Calculated properties

crystal & symmetry & case & functional & remark & result \\
\hline
amorphous In-Ga-Zn-O (In:Ga:Zn = 4:1:1) & - & Ga atom (with a share of the trapped electrons; neighbours O at 1.94, 1.95, 1.97 and 2.19 Å; nearest metal In at 2.81 Å; 1.69 Å from the defect) at an O vacancy with one H 2.6 Å away (charge -1; as H on metal; the missing O was bonded to 3 In and 1 Zn; the metals nearest to the vacant site are Ga at 1.7 Å, In at 1.7 Å, In at 2.5 Å, In at 2.9 Å and Zn at 3.2 Å) & r2SCAN & such values missed their lab check; a learned potential made the glass; metals trap two of the electrons, and in HSE06 such forms are almost never as stable as charge +1; the sign means little, as η is near 1 & quadrupole coupling C_Q of ⁷¹Ga 8.9 MHz; field-gradient asymmetry η 0.81 \\
α-quartz SiO2 & P3221 & S on O's site next to interstitial O, in its lowest form at each charge & r2SCAN & not checked against measurements & lowest principal value of the elastic dipole (positive if it expands the crystal) (charge 0) 2.7 eV; middle principal value of the elastic dipole (positive if it expands the crystal) (charge 0) 5.5 eV; highest principal value of the elastic dipole (positive if it expands the crystal) (charge 0) 19.8 eV \\
Ge(100)-(2×1), with one SH and one H on each dimer, and every SH on the same side of the row & - & etch step (*Ge)2(*GeH)Ge(SH) + H2O(g) + H2O(g) → (*Ge)2Ge(OH)(SH) + *GeH2 + H2O(g) (H2O breaking the Ge-Ge dimer bond, with a second H2O as the proton's relay), at a site where one Ge atom starts bonded to S at 2.26, Ge at 2.45, Ge at 2.46, Ge at 2.50 Å, 1.28 nm² cell & transition-state theory on HSE06-D3(BJ)//r2SCAN+rVV10 & r2SCAN+rVV10 missed its lab check on barriers; this method's largest rise lies between other states & log10 of the rate constant of crossing the barrier in s⁻¹ (from the adsorbed state, 25 °C) -11.9; log10 of the rate constant of crossing the barrier in s⁻¹ (from the adsorbed state, 250 °C) -1.8; log10 of the rate constant of crossing the barrier in s⁻¹ (from the adsorbed state, 600 °C) 3.6 \\
AlN & P6$_3$mc & substitutional Sc on the Al site at a mixed-type threading dislocation with b = a + c, Burgers vector 1/3⟨11-23⟩, line along [0001], glide plane (1-100), lowest core structure found, one defect per 10.0 Å of line & HSE06 on r2SCAN geometries & the same calculation in r2SCAN missed its lab check in Si; may not be converged with the cell's size & binding energy to the dislocation (positive if they attract, Fermi level 1.35 eV above the valence band) 1.77 eV; binding energy to the dislocation (positive if they attract, Fermi level 4.15 eV above the valence band) 2.10 eV \\